| compound | case | theory | remark | reaction energy relative to the separated reactants [eV] |
|---|---|---|---|---|
| otherwise H-covered Si(001)-2×1 | reaction BCl3(g) → BCl2* + Cl* (dissociative adsorption) at the two atoms of one dimer (bare Si and bare Si), 2.36 nm² cell | HSE06-D3(BJ)//r²SCAN+rVV10 | not checked against measurements | -2.59 |